DFT results

When S added to a regular C-C bond near the SiO2/4H-SiC polar-face interface (model 4) (1.1 Å into the 4H-SiC from its (0001) silicon-face interface with SiO2 (interface 1)) is calculated with HISS (remark: one site in one model; one charge is only metastable; the defect moves or rebonds away from this site; the same calculation in HSE06 missed its lab check), the Fermi level above the 4H-SiC VBM at which charge states 0 and -1 have equal formation energy is 4.64 eV and the Fermi level above the 4H-SiC VBM at which charge states 0 and -2 have equal formation energy is 4.34 eV.